DFT results

According to r2SCAN with spin–orbit coupling, electrons in BeCdTe₂ in Pmn2₁ has a maximum PF/τ at 300 K of 11 ×10¹⁰ W/(m K² s), a maximum PF/τ at 600 K of 37 ×10¹⁰ W/(m K² s) and a maximum PF/τ at 900 K of 70 ×10¹⁰ W/(m K² s). According to HSE06 with spin–orbit coupling, holes in S₃SbY in P2₁/m has a Seebeck coefficient α for a doping density of 1e+18/cm³ at 300 K of 456 uV/K, a Seebeck coefficient α for a doping density of 1e+19/cm³ at 300 K of 262 uV/K, a Seebeck coefficient α for a doping density of 1e+20/cm³ at 300 K of 105 uV/K and a Seebeck coefficient α for a doping density of 1e+21/cm³ at 300 K of 36 uV/K. According to r2SCAN+rVV10 and r2SCAN, BaSe2S in P-421m has a wavenumber ν̃ of the most intense IR line of 124 cm-1, an integrated intensity of the strongest infrared absorption band of 173 km/mol, a summed IR intensity ΣI_IR of 421 km/mol and a highest longitudinal-optic (LO) polar mode frequency of 365 cm-1. According to r2SCAN, Cu₃In₂O₁₆P₄ in P2₁/c (at 600 K) has a cubic force at classical thermal amplitudes (% of harmonic) of 19, a percent of heat-carrying phonon scattering due to four-phonon processes of 13 and a percentage of κ_lat carried by phonon coherences of 25.